Computed values

self-trapped holes (a peroxide at charge +2) in amorphous In-Ga-Zn oxide (In:Ga:Zn = 1:3:6) (on atoms within a few Å of an O site at the top of the valence band, originally bonded to Ga at 1.86 Å, Zn at 1.92 Å, In at 2.11 Å) was studied in DFT-r2SCAN (remark: a learned potential made the glass; not checked against measurements, and a related check on crystals missed; one site in one model; the holes would rather be in the valence band), where its trap depth Ec − Et (2+/0) equals 1.84 eV and its trap level Et − Ev (2+/0) equals -0.37 eV. Within r2SCAN-D4//PBE0-D3(BJ), the gas-phase reaction AlH2(EtCp) → AlH + EtCpH (EtCpH: 1-ethylcyclopentadiene) (remark: not checked against measurements) is found to have an enthalpy of reaction at 298 K of 230.5 kJ/mol. Within DLPNO-CCSD(T)/CBS//B3LYP-D4 plus ωB97M-V/SMD solvation, aqueous-phase Si–N bond breaking by HF in silicon nitride modeled by the Si(OH)2F-NHSiH3 cluster (microsolvated by 3 extra waters, 1 mol/L etchant, associative route) (remark: this method missed its lab check) is found to have a Gibbs energy change ΔG for forming the prereaction complex from the separated reactants at 25 °C of 24.3 kJ/mol, a free energy of activation from the separated reactants to the first transition state at 25 °C (Si–F bond formation with 2 hydrogen transfers) of 51.9 kJ/mol, a relative Gibbs energy of intermediate 1 (adduct, 25 °C, separated reactants = 0) of 24.8 kJ/mol, a free energy of the hydrogen-transfer transition state TS2 with respect to the isolated reactants at 25 °C of 28.9 kJ/mol, a ΔG of the second intermediate vs. separated reactants (adduct, 25 °C) of -16.3 kJ/mol and a G_rel of the 3rd TS (Si-N bond-breaking step, T = 25 °C, zero at isolated reactants) of -6.8 kJ/mol. An In atom (bonded to 6 O at 2.03 to 2.38 Å) in amorphous In-Ga-Zn oxide (In:Ga:Zn = 3:2:1) (defect-free, quenched sample 2) was studied in HSE06 on r2SCAN geometries (remark: such values missed their lab check, which had only other elements; a learned potential made the glass; the sign means little, as η is near 1), where its QCC C_Q for In-115 equals -295 MHz. o-Ni4B3 was studied in rev-vdW-DF2, where its top of the phonon spectrum, neglecting LO/TO splitting equals 767 cm⁻¹, its ZPE equals 0.063 eV atom⁻¹ and its S_vib at 298 K per mole of formula units equals 136.1 J/(mol K). the electron-attachment-induced fragmentation of vapor-phase PtI4 into PtI3⁻ and neutral I was studied in PBE0-D3(BJ)//ωB97X-D3(BJ) (remark: not checked against measurements), where its thermochemical threshold at 0 K equals -2.51 eV. Methoxo(methyl)bis(methylcyclopentadienyl)hafnium adsorbed on a full inhibitor layer of butanethiol (bound by BuSH → C4H9* + S* + ½ H2; 2.7 per nm²) on bare W(110) surface (1.48 nm² supercell) was studied in rev-vdW-DF2//r2SCAN+rVV10 (remark: not checked against measurements), where its molecular adsorption energy, E(surface + molecule) − E(surface) − E(molecule) equals -0.81 eV. Within ωB97M-V//ωB97X-D3(BJ), gaseous ReBr4 (name: rhenium tetrabromide) is found to have a Re 5d AO contribution to the excess-electron MO (optimized anion) of 60 %, a Br 4p AO contribution to the excess-electron MO (optimized anion) of 39 % and a r_rms of the extra electron's orbital in the relaxed anion of 2.0 Å. Within HSE06 (relaxed in HSE06) + transition-state theory with r2SCAN prefactors, H interstitial in amorphous InGaZnO4 (cooling rate 270 K/ps) (number of atoms: 168, sample index: 6) (remark: a learned potential made the glass; the activation energy is too high, to judge by measurements) is found to have a log D (base 10, D in cm²/s) at 300 °C with EF pinned at the CBM and trapping in the -1 charge state of -13.4. Within r2SCAN+rVV10, the CsCl-type NiAl(110) / one sheet of 2H-TaS2 / CsCl-type NiAl(110) junction (listed from the bottom up, matched at 4:5:4 surface cells, strained by up to 1.4%, each crystal's close-packed rows turned from the last one's by 25° then 25°, taking the sheet's zigzag rows) (remark: the same calculation in r2SCAN missed its lab check; an idealized interface) is found to have a work of adhesion (between the 2H-TaS2 and the upper NiAl) of 1.36 J/m². The reaction Si-H + HF → Si-F + H2 of one molecule with one Si-H bond in a-SiCN:H (39 at.% H, Si36N22C28H54) (one representative scissile bond of 1.47 Å, first coordination shells: 1 H and 3 N around the attacked Si, 1 Si around the leaving H) was studied in rev-vdW-DF2 on r2SCAN+rVV10 geometries (remark: the same calculation in r2SCAN+rVV10 missed its lab check on reaction energies; the glass is a bond-switching model), where its ΔEr (free gas + empty glass → reacted glass + free gaseous byproduct, < 0 if favorable) equals -1.38 eV. A B atom (in BCl; bonded to Cl, and to 2 O of the surface) of reacted BCl3 (split into BCl (on O) and 2 × Cl (on Zn)) on hydroxylated wurtzite ZnO(0001) with a bridging OH density of 5.6 × 10¹⁴ cm⁻² (surface concentration Γ = 0.92 nm⁻²) was studied in PBEsol ΔSCF on r2SCAN+rVV10 geometries (remark: its lab check passed, but had no case like this; the slab has an unscreened polarization field; the slab's own field lowers the top's lines by roughly 0.2 eV against the substrate's; other products may be lower), where its B 1s BE (vs. E_vac of the adsorbate-free surface, one-point calibration to experiment) equals 195.81 eV. the (110) NiAl surface in Pm-3m, #221 (outermost Al atom of a relaxed 1×1 slab, Ni–Al-terminated on both sides, thickness 16.2 Å, interlayer spacing 2.02 Å at the cleavage plane) was studied in DFT-r2SCAN, where its vertical shift from the bulk lattice site (positive towards the vacuum) equals 0.08 Å, its magnitude of the lateral shift from the unrelaxed bulk position equals 0.00 Å, its q_Bader equals 1.45 e and its shortest aluminum-nickel distance equals 2.483 Å. A nitrogen vacancy (VN) in β-Si3N4 in P6_3/m, #176 (3-fold Si-coordinated N site, mean distance 1.73 Å, total magnetic moment 0 μB for q = +3 and 1 μB for q = +2) was studied in DD-r2SCAN (remark: one charge is never the lowest (negative U); such values missed their lab check), where its classical (Franck-Condon) emission energy for radiative electron capture at charge +3 equals 3.37 eV and its vertical photoionization energy for hole emission from charge state +3 equals 3.58 eV. Within DFT (LDA), B3-type GaN with Y at 4.17% cation-site occupancy (stress-free, Ga46Y2N48 SQS supercell, one configuration) (remark: not checked against measurements) is found to have a total energy difference with respect to the wurtzite phase of 17.0 meV per formula unit. layered hexagonal (held flat) GaN with Sc on 16.7% of the cation sites (clamped to the wurtzite phase's (0001) plane at +2% biaxial strain, one quasi-random Ga40Sc8N48 cell) was studied in r2SCAN+rVV10, where its Ga effective coordination number equals 3.3, its d_mean(Ga), bond length equals 1.899 Å, its Sc effective coordination number equals 4.2, its d_mean(Sc), bond length equals 2.074 Å, its N effective coordination number equals 3.3 and its d_mean(N), bond length equals 1.921 Å. Within DFT-HSE06, the oxygen-platinum pair (O_i–Pt_Si) in Si (charge +1, spin 1/2, about Cs symmetry, nucleus: Si with 4 Si at 2.35 to 2.37 Å, 6.03 Å from the atom with the most spin, mean of 2 alike) (remark: probably depends on the cell's size) is found to have a spin density integrated over the atom's Voronoi cell of 0.019 electrons, an atomic s spin population ρs (PAW sphere) of 0.001 electrons, a site-projected net spin of p character (PAW sphere) of 0.008 electrons and a d-orbital spin population in the atom's PAW sphere of 0.001 electrons. the gas-phase ion-pair formation e⁻ + HNCO → CO⁺ + NH⁻ + e⁻ (parent molecule: isocyanic acid) was studied in r2SCAN-D4//ωB97X-D3(BJ) (remark: not checked against measurements), where its thermochemical threshold at 0 K equals 17.60 eV. Within LC-ωPBE-D3(BJ)/SMD//B3LYP-D4 with no outer waters, the aqueous half-reaction [MoO2F3(OH)]²⁻ + H⁺ + e⁻ ⇌ [MoOF3(OH)2]²⁻ (remark: the same calculation in ωB97M-V/SMD missed its lab check; the method's mean absolute error on like measurements is 0.44 V) is found to have a standard reduction potential vs. SHE of 0.38 V. the reaction AlCl3F* → AlCl2F* + Cl* on Al-terminated γ-TiAl(110) was studied in harmonic transition-state theory on rev-vdW-DF2 (remark: this method missed its lab check on barriers), where its log₁₀ of the forward rate constant kf (s⁻¹) at 200 °C equals 12.3, its log₁₀ of the forward rate constant kf (s⁻¹) at 300 °C equals 12.3, its log₁₀ of the forward rate constant kf (s⁻¹) at 400 °C equals 12.3 and its log10 of the backward rate constant in site⁻¹ s⁻¹ at 300 °C and unit coverages equals 10.0. Within ωB97M-V/SMD//B3LYP-D4, the aqueous-phase reaction in which H2O2 oxidizes the Ge-H bond of a Ge(SiH3)2F-H cluster used to model SiGe (stepwise oxidative pathway, 1 M etchant, 3 added explicit waters) (remark: this method missed its lab check) is found to have an electronic energy of the reactant complex relative to the isolated reactants of -31.9 kJ/mol, a TS1 electronic energy relative to infinitely separated reactants (Ge-O bond forming, 2 H transfers) of 18.8 kJ/mol, an Eel(adduct intermediate) − Eel(separated reactants) of 11.4 kJ/mol and a product complex (PC) electronic energy relative to infinitely separated reactants of -416.6 kJ/mol. the reaction Ru(cyclo[CH2CHCHCHCHCH])(cymene)* → Ru(cymene)* + cyclo[CH2CHCHCHCHCH]* on Ru(0001) (cymene: p-cymene) was studied in harmonic transition-state theory on optB88-vdW//rev-vdW-DF2 (remark: the same calculation in rev-vdW-DF2 missed its lab check on barriers; the barrier may be far too high, as the path may not begin at the reactant's lowest pose; no saddle, as the path falls straight to the products), where its log₁₀ of the forward rate constant kf (s⁻¹) at 200 °C equals 3.6, its log₁₀ of the forward rate constant kf (s⁻¹) at 300 °C equals 5.3, its log₁₀ of the forward rate constant kf (s⁻¹) at 400 °C equals 6.5 and its log10 of the backward rate constant in site⁻¹ s⁻¹ at 300 °C and unit coverages equals -2.6. Within RPBE//rev-vdW-DF2, CH3CH2CH3* -> CH3CH2CH2* + H* on PtSi(011) with Si termination, in the b < a < c setting is found to have an apparent activation energy relative to the gas-phase reactant of 1.63 eV. Within r2SCAN-D4//ωB97X-D3(BJ), the gas-phase ion-pair formation e⁻ + TeEtF → TeF⁻ + C2H5⁺ + e⁻ (remark: not checked against measurements) is found to have a thermochemical threshold at 0 K of 8.27 eV. Within ωB97M-V/SMD//B3LYP-D4, the cleavage of the Si–N bond by aqueous F⁻ in the Si(NH2)3-NHCH3 cluster model of SiCN (microsolvated by 3 extra waters, 1 mol/L etchant, associative route) (remark: this method missed its lab check; in ωB97M-V/SMD it lies below a neighboring minimum, so is no barrier from that side) is found to have a free energy of the hydrogen-transfer transition state TS2 with respect to the isolated reactants at 25 °C of 53.2 kJ/mol. zinc and niobium co-doped GaN, hexagonal BN-like polymorph with planarity enforced, 33.3% and 16.7% of cation sites respectively (stress-free, Ga24Zn16Nb8N48 SQS supercell, one configuration) was studied in DFT-PBEsol (remark: not checked against measurements), where its total energy difference with respect to the wurtzite phase equals 195.8 meV per formula unit. Within DLPNO-CCSD(T)/CBS//B3LYP-D4 plus ωB97M-V/SMD solvation with no outer waters and a literature proton hydration energy, the aqueous-phase reaction C2H3N3 = C2H2N3⁻ + H⁺ (ligand, in any protonation state: 1,2,4-triazole) (remark: the same calculation in ωB97M-V/SMD missed its lab check; the method's mean absolute error on like measurements is 3.2 log units) is found to have a −log₁₀ Ka (T = 25 °C) of 14.4. An interstitial chromium atom (Cr_i) in GeSi3 in P-4m2, #115 (ordered alloy) was studied in DFT-r2SCAN (remark: a lower state may be missing), where its unpaired-electron count n_unp at a net charge of +1 equals 5, its unpaired-electron count n_unp at a net charge of 0 equals 4, its Cr local moment for q = +1 (PAW sphere) equals 3.38 μB and its Cr local moment for q = 0 (PAW sphere) equals 3.12 μB. Within DFT-r2SCAN, Si on Y's site in cubic Y2O3 in Ia-3 (on the 24d site with 6 O neighbours at a mean 2.28 Å) (remark: this charge state isn't settled) is found to have a r_min(Si–O), charge state q = +1 of 1.69 Å, an off-center displacement of Si (charge state +1) of 0.35 Å, a r_min(Si–O), charge state q = 0 of 1.67 Å, an off-center displacement of Si (charge state 0) of 0.38 Å, a r_min(Si–O), charge state q = -2 of 1.73 Å and an off-center displacement of Si (charge state -2) of 1.08 Å. Within harmonic transition-state theory on r2SCAN+rVV10//rev-vdW-DF2, the reaction CoO(iPr-amd)* → Co(iPr-amd)* + O* on Co(0001) (iPr-amd: N,N'-diisopropylacetamidinate) (remark: the same calculation in rev-vdW-DF2 missed its lab check on barriers; the saddle has no imaginary mode on a rigid slab; its magnetic state may differ from rev-vdW-DF2's; the barrier may be far too high, as the path may not begin at the reactant's lowest pose) is found to have a log₁₀ of the forward rate constant kf (s⁻¹) at 200 °C of 0.1, a log₁₀ of the forward rate constant kf (s⁻¹) at 300 °C of 2.3, a log₁₀ of the forward rate constant kf (s⁻¹) at 400 °C of 3.8 and a log10 of the backward rate constant in site⁻¹ s⁻¹ at 300 °C and unit coverages of 6.8. the gas-phase reaction ZrCl4 + HF → ZrFCl3 + HCl was studied in transition-state theory on CCSD(T)//PBE0-D3(BJ) (remark: not checked against measurements; the reactants first form a complex; the barrier from the reactants' complex may be much higher), where its log10 of the reaction frequency per molecule (s⁻¹) in 100 Pa of co-reactant at 200 °C equals 2.7, its log10 of the reaction frequency per molecule (s⁻¹) in 100 Pa of co-reactant at 300 °C equals 2.8 and its log10 of the reaction frequency per molecule (s⁻¹) in 100 Pa of co-reactant at 400 °C equals 2.9. heavily doped Ge (Fd-3m) with Al substituting for 1.85% of the host atoms (8.1×10²⁰ cm⁻³) (periodic dopants in the neutral charge state, undoped r2SCAN lattice vectors, spin-orbit effects omitted, bottom of the conduction band taken at L) was studied in LAK on r2SCAN geometries (remark: not checked against measurements), where its doped-to-undoped band velocity ratio at the Fermi surface, corrected for supercell band folding equals 0.99, its Fermi-surface spectral weight of the unfolded band equals 96 %, its contribution of aluminum orbitals to the band on the Fermi surface (FS) equals 2.2 % and its site-projected band weight at the Fermi surface (replaced atom, before doping) equals 1.9 %.